Computed values

Within PET-OMAD-S+D3(BJ) (machine-learned potential), ordered GaSe0.5S0.5 [P-3m1] is found to have a min. optical phonon freq. at Γ (imag. as negative) of 25.09 cm^-1.

ZrMo2SnSe8 [P2/m] was studied in DFT (r2SCAN), where its D(E) averaged from about 0.4 eV below to about 0.4 eV above EF equals 0.413 states/eV per atom.

Within AM05, ordered Nb2In0.5Ga0.5C [P-6m2] is found to have a D(E) averaged from about 0.2 eV below to about 0.2 eV above EF of 0.443 states/eV per atom.

high-temperature tetragonal niobium oxyphosphate was studied in DFT (PBEsol), where its enthalpy of formation equals -2.56 eV atom⁻¹.

Mo2CoNiSi2 [F-43m] was studied in DFT (r2SCAN), where its enthalpy of formation equals -0.06 eV atom⁻¹.

Pb2Ca2Sb2Se [I4/mmm] was studied in hybrid DFT (HSE06), where its ρ_calc equals 5.708 g/cc, its mean nearest-neighbour distance equals 2.870 Å, its lattice parameter along the a axis equals 5.293 Å, its c equals 16.97 Å and its avg. 1NN shell distance (Pb site) equals 3.038 Å.

GdNbS4 [C2/c] was studied in DFT (PBEsol), where its largest on-site spin moment equals 6.772 Bohr magnetons.

Within HSE06+D3, P [R-3m] (-1.2% uniaxial strain along [0001]) is found to have a lattice parameter along the a axis of 8.423 Å, a c of 11.04 Å, a ρ_calc of 1.821 g/cc, a mean nearest-neighbour distance of 2.177 Å, a d_min(P–first shell) of 2.177 Å and a longest P–X distance (X = first-shell neighbor) of 2.178 Å. Experiment gives unstrained P (molecular P4) a density of 1.82 g/cm³.

Co2Pd7 [P-31m] was studied in DFT (PBEsol), where its V/N equals 13.8 Å^3/atom.

Within DFT-LDA, an isolated sheet of indium(III) chloride is found to have a CBM depth below vacuum of 4.39 eV.

Sc6TaO12 [R-3] was studied in DFT (PBEsol), where its enthalpy of formation equals -3.40 eV atom⁻¹.

Within hybrid DFT (HSE06), Pd3Au2AgPb2 [Amm2] is found to have a D(E) averaged from about 0.2 eV below to about 0.2 eV above EF of 0.332 states/eV per atom.

Within r²SCANh, EuFCl [P4/nmm] (uniaxially strained by +2% along [001], zero transverse strain) is found to have a total magnetic moment per atom of 2.33 μB/atom.

HgGaBr4 [P-1] (+4.5% biaxial strain in the (001) plane) was studied in r²SCAN+D3(BJ), where its V/N equals 33.2 Å^3/atom.

Within DFT-LDA, BaAl2ZrO6 [R32] is found to have a directionally averaged hole effective mass (harmonic mean) of 1.018 mₑ.

Within LC-ωPBE, Zn2Sn2As3P [C2] is found to have a V/N of 23.4 Å^3/atom.

Within HISS+SOC, LaNiAs2 [P4/nmm] is found to have a V/N of 20.3 Å^3/atom.

rubidium chloride [Fm-3m] (same cell size and shape as KCl) was studied in vdW-DF2, where its calculated direct gap Eg,dir equals 5.138 eV. When unstrained RbCl (NaCl type, Fm-3m) is measured, the band gap is 8.2 eV.

Within HSE06+D3, LiCaCl3 [Cmc21] (+3.38% shear strain between [001] and [010]) is found to have a mean nearest-neighbour distance of 2.456 Å, a d_min(Cl–first shell) of 2.340 Å and a longest Cl–X distance (X = first-shell neighbor) of 2.770 Å.

Bi2Si3O9 [P6_3/m] (at 6 GPa) was studied in evGW0@PBEsol, where its calculated direct gap Eg,dir equals 5.552 eV.

Pb2Zn5S7 [R3m] was studied in MS1 (remark: doubtful: it includes the strain energy of another functional's geometry), where its enthalpy of formation equals -0.61 eV atom⁻¹.

Ta3TiC2Ge2 [P3m1] was studied in DFT (PBEsol) (remark: without LO-TO splitting), where its highest-frequency Γ mode without LO–TO splitting equals 678 cm^-1.

SbSe2 [C2/m] (starting from the C2 structure) was studied in SCAN0, where its calculated direct gap Eg,dir equals 2.031 eV.

Within hybrid DFT (HSE06), ScInO3 [Pmn21] is found to have an enthalpy of formation of -2.46 eV atom⁻¹.

Sc4CSeS2 [Imma] (ordered, space group Imma, 46% unlike pairs) was studied in BEEF-vdW (remark: doubtful: it includes the strain energy of another functional's geometry), where its total-energy difference E − E(ordered Cmmm) equals 60.38 meV/atom.

L12 Pt3Ge [Pm-3m] was studied in DFT (r2SCAN), where its D(E) averaged from about 0.2 eV below to about 0.2 eV above EF equals 0.354 states/eV per atom, its average Fermi velocity equals 3.410 10⁵ m/s, its Voigt–Reuss–Hill shear modulus equals 52.59 GPa, its modulus of elasticity (Hill average) equals 146.6 GPa, its elastic constant C11 equals 287.4 GPa and its elastic constant C12 equals 199.8 GPa.

In3Ga4SbAs6 [Cm] (-1% biaxial strain in the (001) plane) was studied in PET-OMat-S (machine-learned potential), where its energy difference ΔE with respect to the unstrained lattice equals 1.869 meV/atom and its mean in-plane stress σ∥ (positive = tensile) equals -1.112 GPa.

Within DFT (PBEsol), Sn2P3O10 [Cm] is found to have a calculated E_gap of 0.00 eV.

H2GaCl5 [P1] was studied in SevenNet-l3i5+D3(BJ) (machine-learned potential), where its enthalpy of formation equals -0.89 eV atom⁻¹.

MgV2O5 [Cmcm] (uniaxially strained by +2.4% along [001], zero transverse strain) was studied in DFT (PBEsol), where its largest on-site spin moment equals 0.988 Bohr magnetons, its energy difference ΔE with respect to the unstrained lattice equals 3.169 meV/atom and its axial stress under uniaxial loading (tensile positive) equals 3.697 GPa.

Within MACE-MPA-0 (machine-learned potential), Ca2LuNi7P3 [I-4m2] is found to have an elastic constant C44 of 49.94 GPa, a Poisson's ratio νH in the Hill approximation of 0.321, a polycrystalline longitudinal sound velocity of 5.225 km/s, a speed of sound (shear waves, polycrystal) of 2.685 km/s and a Debye temperature (elastic) of 364.0 K.

Within DFT (PBEsol), Sr4SbAsBr2 [I-4m2] is found to have a calculated E_gap of 0.93 eV.